InS in I4/mmm, point defect Pᵢ by r²SCAN, against HSE06's band edges -> donor energy level below the bottom of the conduction band 0.15 eV, EA − EV 0.47 eV, depth of the defect's deepest level from the nearer band edge 0.15 eV
Ga3AlP4 in I-42m, Ni on Al's site by r²SCAN, against HSE06's band edges -> donor energy level below the bottom of the conduction band 2.16 eV, EA − EV 0.92 eV, depth of the defect's deepest level from the nearer band edge 0.92 eV
In₄Sn₃O₁₂ in P1̄, point defect Na_In by r²SCAN, against HSE06's band edges -> donor energy level below the bottom of the conduction band 1.29 eV, EA − EV 1.49 eV, depth of the defect's deepest level from the nearer band edge 1.29 eV
WZ InAs, point defect Kᵢ by a hydrogen-like model (on r²SCAN+rVV10's band mass) (remark: a hydrogen-like estimate) -> donor energy level below the bottom of the conduction band 0.00 eV, depth of the defect's deepest level from the nearer band edge 0.00 eV